The reaction C5H7O2* + H2O → Hacac + OH* at a full inhibitor layer of acetylacetone (enol) (bound by Hacac + OH* → C5H7O2* + H2O; 2.5 per nm²) on amorphous-like RuO₂ layer on Ru(0001) with 3.8 surface OH per nm² (modelling Ru's native oxide) (1.57 nm² supercell) was studied in rev-vdW-DF2//r2SCAN+rVV10 (remark: r2SCAN+rVV10 missed its lab check on layers' densities and losses; its electronic state is in doubt; one patch of a glass that a learned potential made), where its E(separated products) − E(separated reactants) equals 0.47 eV and its energy of the separated products relative to the separated reactants, with surface annealing equals 0.35 eV.
Tetrakis(dimethylamido)hafnium adsorbed on a full inhibitor layer of 1-octanethiol (bound by OctSH → C8H17S* + ½ H2; 5.7 per nm²), less one molecule per cell, on bare Ru(0001) (1.57 nm² cell) was studied in r2SCAN+rVV10 (remark: the reference layer relaxed to a lower form), where its closest approach of the molecule's Hf to any inhibitor H atom equals 3.10 angstrom, its height of the precursor's Hf relative to the undisturbed layer's topmost non-H atom equals 3.4 angstrom and its net molecular charge in the adsorbed state (Bader partitioning) equals 0.02 e.
The reaction [C6H5N]H* + InCp → [C6H5N]In* + CpH (InCp = (cyclopentadienyl)indium) at a full inhibitor layer of aniline (bound by aniline + OH* → C6H6N* + H2O; 4.5 per nm²), less one molecule per cell, on amorphous Al₂O₃ with 7.2 OH/nm² (1.11 nm² slab cell, gas phase at 10 Pa) was studied in transition-state theory on r2SCAN+rVV10 (remark: not checked against measurements; one patch of a glass that a learned potential made; the slab has a lower form; with estimated vibrations), where its log10(A / s⁻¹) for the reaction from the adsorbed state at 250 °C equals 12.3 and its log10 of the surface reaction rate constant relative to the adsorbed state, k in s⁻¹, T = 250 °C equals -0.4.
Within r2SCAN+rVV10, the reaction SiH3(NSi2H6) → SiH2(NSi2H6)* + H* at a full inhibitor layer of aniline (bound by aniline → C6H6N* + ½ H2; 2.7 per nm²), less one molecule per cell, on clean W(110) (1.48 nm² supercell) (remark: not checked against measurements) is found to have a reaction energy with the products still adsorbed, referenced to the separated reactants of -4.73 eV.
Within transition-state theory on rev-vdW-DF2//r2SCAN+rVV10, the reaction [C2H2N3]* + Mo(CO)6 → [C2H2N3]Mo(CO)5* + CO at a full inhibitor layer of 1,2,4-triazole (bound by triazole → C2H2N3* + ½ H2; 5.6 per nm²), less one molecule per cell, on TiN (100), bare (1.78 nm² slab cell, gas phase at 10 Pa) (remark: not checked against measurements; from a constrained structure, not a true saddle; with estimated vibrations) is found to have a log10 of the net rate per site in s⁻¹ at 150 °C, ignoring competing reactions of -10.9, a log10 of the net rate per site in s⁻¹ at 250 °C, ignoring competing reactions of -9.2 and a log10 of the net rate per site in s⁻¹ at 350 °C, ignoring competing reactions of -8.0.
Tetrakis(ethylmethylamido)hafnium adsorbed on Cl- and NH-capped β-Si₃N₄(0001) (6.0 and 6.0 sites/nm², respectively) (1.50 nm² supercell) was studied in transition-state theory on optB88-vdW//r2SCAN+rVV10 (remark: not checked against measurements), where its log10 k_des (k_des in s⁻¹) for desorption of the intact molecule at 150 °C equals 9.2, its log10 k_des (k_des in s⁻¹) for desorption of the intact molecule at 250 °C equals 11.0, its log10 k_des (k_des in s⁻¹) for desorption of the intact molecule at 350 °C equals 12.2 and its log10 k_des (k_des in s⁻¹) for desorption of the intact molecule at 450 °C equals 13.1.
The reaction Ru(cymene)(chd) → Ru(cymene)* + chd* (Ru(cymene)(chd) = (1,3-cyclohexadiene)(p-cymene)ruthenium) on clean Mo(110) (1.12 nm² supercell) was studied in RPBE//r2SCAN+rVV10 (remark: not checked against measurements), where its annealed-surface reaction energy, separated reactants to adsorbed products equals -1.21 eV.
The reaction Mo(CO)6 → Mo(CO)5* + CO at a full inhibitor layer of (dimethylamino)dimethyl(octyl)silane (bound by SiMe2(nOct)(NMe2) + H* → SiC10H23* + C2H7N; 2.8 per nm²) on amorphous SiO2 with 4.1 OH per nm² (1.45 nm² cell, gas at 10 Pa) was studied in transition-state theory on optB88-vdW//r2SCAN+rVV10 (remark: not checked against measurements; a higher saddle may lie on the way; an unconfirmed saddle; one patch of a glass that a learned potential made; the separated products may be too high; the slab has a lower form; with estimated vibrations), where its log10 of the net rate per site in s⁻¹ at 150 °C, ignoring competing reactions equals -24.5, its log10 of the net rate per site in s⁻¹ at 250 °C, ignoring competing reactions equals -19.9 and its log10 of the net rate per site in s⁻¹ at 350 °C, ignoring competing reactions equals -16.7.